Simulation summary

r2SCAN+rVV10 run on Sr2MnAs2 [Ibam] finished: modulus of rigidity (G) = 27.1 GPa, Young modulus = 68.8 GPa, Poisson's ratio ν = 0.27, density ρ = 4.69 g/cm3, modulus of hydrostatic compression = 49.8 GPa, elastic anisotropy (universal index) = 0.36
r2SCAN meta-GGA run on tetragonal HfNiAl5 [P4/mmm] finished: modulus of rigidity (G) = 71.9 GPa, Young modulus = 180 GPa, Poisson's ratio ν = 0.25, density ρ = 5.55 g/cm3, modulus of hydrostatic compression = 119 GPa, elastic anisotropy (universal index) = 0.18
r2SCAN+U run on KFe2(HSeO3)(SeO3)3 [P2] finished: modulus of rigidity (G) = 25.9 GPa, Young modulus = 65.0 GPa, Poisson's ratio ν = 0.25, density ρ = 3.90 g/cm3, modulus of hydrostatic compression = 42.8 GPa, elastic anisotropy (universal index) = 0.64
r2SCAN meta-GGA run on rhombohedral Y2AgF7 [R-3m] finished: modulus of rigidity (G) = 30.2 GPa, Young modulus = 80.2 GPa, Poisson's ratio ν = 0.33, density ρ = 4.76 g/cm3, modulus of hydrostatic compression = 77.4 GPa, elastic anisotropy (universal index) = 1.5